DFT results

FeAlO3 (Pnma) by r²SCAN+U → hole mass (along b) 3.7 m_e, hole mass (along c) 4.1 m_e, hole mass (along a) 6.2 m_e
PtBa₂H₆ (Cmce) by r2SCAN meta-GGA → bulk over shear modulus 1.77, longitudinal sound speed 3.36 km/s, transverse sound speed 1.90 km/s, mean sound speed 2.12 km/s, Debye temperature 259 K, minimum lattice thermal conductivity 0.67 W/(m K)
Bi2MgInO6 (R3) by HSE06 hybrid DFT → calculated band gap 0.9 eV
NbNa₅O₅ (C2/c) by r²SCAN shifted to the HSE06 gap → refractive index at 589 nm (along b) 1.72, refractive index at 589 nm (at 33° from c) 1.76, refractive index at 589 nm (at 49° from a) 1.79